Calculated properties

Crystal  Symmetry  Case  Theory  Remark  Result
Hf6ZnSn2  P-62m  (10-10) surface, 13.2 Å film  hybrid DFT (HSE06)  -  density of electronic states g(E) within roughly 0.2 eV on either side of the Fermi level 0.675 states/eV per atom
trigonal Al$_{2}$NiPd$_{3}$Zr$_{2}$  P3m1, #156  (11$\bar{2}$0) slab, t$_{film}$ = 4.2 Å  hybrid DFT (HSE06)  -  density of electronic states g(E) within roughly 0.2 eV on either side of the Fermi level 0.543 states/eV per atom
Y3CuGa2Al3  P-62m  -  DFT (r2SCAN)  -  density of electronic states g(E) within roughly 0.2 eV on either side of the Fermi level 0.419 states/eV per atom
YIrSn  Pnma  (001) surface, 8.0 Å film  hybrid DFT (HSE06)  doubtful  density of electronic states g(E) within roughly 0.2 eV on either side of the Fermi level 0.479 states/eV per atom
WReS3Se  Cm  ultrathin sheet, 1 layer  HISS+SOC  -  density of electronic states g(E) within roughly 0.2 eV on either side of the Fermi level 0.382 states/eV per atom
Sc3Ru2Co  -  (110) film, about 9 Å thick ({110} on the underlying cubic axes), with Mg for the outermost Co  DFT (r2SCAN)  -  density of electronic states g(E) within roughly 0.2 eV on either side of the Fermi level 0.788 states/eV per atom
LaMn3Ge2  P63/mmc  (10-10) surface, 10.5 Å film  hybrid DFT (HSE06)  -  density of electronic states g(E) within roughly 0.2 eV on either side of the Fermi level 0.374 states/eV per atom; spin polarization P close to the Fermi level -4.51 %; maximum local spin moment 4.293 μB
tetragonal As$_{2}$Ni$_{2}$U  P4/nmm, #129  -  DFT-PBEsol  -  density of electronic states g(E) within roughly 0.2 eV on either side of the Fermi level 1.644 states/eV per atom; spin polarization P close to the Fermi level 71.48 %; maximum local spin moment 1.919 μB
Ti3MoPt  Cmcm  (001) surface, 8.8 Å film  DFT (r2SCAN)  -  density of electronic states g(E) within roughly 0.2 eV on either side of the Fermi level 0.734 states/eV per atom
tetragonal Mg$_{4}$Pt$_{2}$Y  P4$_{2}$/mnm, #136  (001) slab, t$_{film}$ = 11.1 Å  vdW-DF  doubtful  density of electronic states g(E) within roughly 0.2 eV on either side of the Fermi level 0.508 states/eV per atom
orthorhombic B$_{2}$Fe$_{5}$  Cmmm, #65  -  hybrid DFT (HSE06)  -  density of electronic states g(E) within roughly 0.2 eV on either side of the Fermi level 0.279 states/eV per atom; spin polarization P close to the Fermi level -18.77 %; maximum local spin moment 3.095 μB
rhombohedral Bi$_{2}$HgSn  R$\bar{3}$m, #166  (11$\bar{2}$0) slab, t$_{film}$ = 6.6 Å  DFT-PBEsol  doubtful  density of electronic states g(E) within roughly 0.2 eV on either side of the Fermi level 0.422 states/eV per atom
Fe3Ir  R-3m  -  hybrid DFT (HSE06)  -  density of electronic states g(E) within roughly 0.2 eV on either side of the Fermi level 0.246 states/eV per atom; spin polarization P close to the Fermi level 12.36 %; maximum local spin moment 3.142 μB
tetragonal Pd$_{4}$RuTi$_{3}$  P4/mmm, #123  (110) slab, t$_{film}$ = 6.7 Å  DFT (r2SCAN)  -  density of electronic states g(E) within roughly 0.2 eV on either side of the Fermi level 0.858 states/eV per atom
rhombohedral CSi$_{7}$Sn$_{2}$  R3m, #160  (11$\bar{2}$0) slab, t$_{film}$ = 7.7 Å  SOGGA  -  density of electronic states g(E) within roughly 0.2 eV on either side of the Fermi level 0.338 states/eV per atom
marcasite-type NiSe2  Pnnm  (100) surface, 7.3 Å film  r2SCAN+rVV10  -  density of electronic states g(E) within roughly 0.2 eV on either side of the Fermi level 0.798 states/eV per atom
monoclinic PdTe$_{5}$  P2/m, #10  -  r2SCAN+SOC  -  density of electronic states g(E) within roughly 0.2 eV on either side of the Fermi level 0.386 states/eV per atom
rhombohedral Cu$_{2}$MgZn$_{4}$  R$\bar{3}$m, #166  (0001) slab, t$_{film}$ = 18.5 Å  PBEsol+D3(BJ)  -  density of electronic states g(E) within roughly 0.2 eV on either side of the Fermi level 0.280 states/eV per atom
tetragonal Al$_{3}$IrRh$_{2}$  P4/mmm, #123  (101) slab, t$_{film}$ = 11.3 Å  r2SCAN+SOC  -  density of electronic states g(E) within roughly 0.2 eV on either side of the Fermi level 0.269 states/eV per atom
hexagonal Ga$_{2}$Ni$_{3}$Sc  P6$_{3}$/mmc, #194  (10$\bar{1}$0) slab, t$_{film}$ = 3.5 Å  r2SCAN+rVV10  -  density of electronic states g(E) within roughly 0.2 eV on either side of the Fermi level 0.693 states/eV per atom
tetragonal MoNi$_{2}$  I4/mmm, #139  (001) slab, t$_{film}$ = 21.5 Å  DFT (LDA)  -  density of electronic states g(E) within roughly 0.2 eV on either side of the Fermi level 1.044 states/eV per atom
NiRuW$_{2}$  -  (100) slab, ~8 Å slab cut parallel to {110} of the tetragonal parent structure, with Rh occupying the outermost Ni sites  DFT (r2SCAN)  -  density of electronic states g(E) within roughly 0.2 eV on either side of the Fermi level 0.945 states/eV per atom
Ca2Pd6Ge3  P-62m  (10-10) surface, 12.6 Å film  DFT (r2SCAN)  -  density of electronic states g(E) within roughly 0.2 eV on either side of the Fermi level 0.434 states/eV per atom
Ti5Au2Al  I4/mmm  (100) surface, 4.0 Å film  HSEsol  -  density of electronic states g(E) within roughly 0.2 eV on either side of the Fermi level 0.938 states/eV per atom